Computed values

With r2SCAN, we obtain for thallium iodate in R3m an εs of 24.4. With r2SCAN, we obtain for Ca2LuSbO6 in P21/c an εs of 17.4.